formula & case & theory & remark & result \\
\hline
amorphous SiOₓ with x = 1.75 (modelled as Si40O70) & reaction Si-O + HBr → Si-Br + H-O of one molecule with one Si-O bond, at one 1.62 Å bond picked as typical, with the attacked Si bonded to 4 O, and the leaving O to 2 Si at an angle of 127° to the bond & r²SCAN+rVV10 & this method missed its lab check on reaction energies; the glass is a bond-switching model; the attacked bond doesn't fully break & reaction energy (from the free gas and the empty glass, negative if favourable) 1.35 eV \\
indium gallium oxide (amorphous, 1 In per 5 Ga) & 13 non-hydroxyl O atoms (those within 4 Å of the defect) at interstitial H (charge +1; as a hydroxyl; nearest metals Ga at 2.4 Å, In at 2.6 Å, Ga at 2.7 Å, Ga at 2.9 Å and Ga at 3.0 Å) & r2SCAN & not checked against measurements; a learned potential made the glass; without the cell's charged background, about 0.2 eV higher per unit of positive charge & mean initial-state O 1s binding-energy shift (relative to the same atoms without the defect) 0.08 eV \\
In-Ga-Zn oxide (amorphous, 2:3:1 metal atomic ratio) & O atom (bonded to 1 In and 2 Ga; 2.95 Å from the defect) at an O vacancy with one H 3.9 Å away (charge -1; as H on metal; the missing O was bonded to 1 In, 2 Ga and 1 Zn; the metals nearest to the vacant site are Zn at 1.5 Å, Ga at 1.8 Å, Ga at 2.1 Å, Zn at 2.6 Å and In at 3.6 Å) & HSE06 on r²SCAN geometries & such values missed their lab check; a learned potential made the glass; metals trap two of the electrons, and in HSE06 such forms are almost never as stable as charge +1 & quadrupole coupling C_Q of ¹⁷O 3.35 MHz \\
Mg_5 cluster on monolayer MoTe$_{2}$ & unreacted with the surface & r²SCAN+rVV10 & this method missed its lab check & energy of the heaped or upright form less the flat-lying form 0.31 eV \\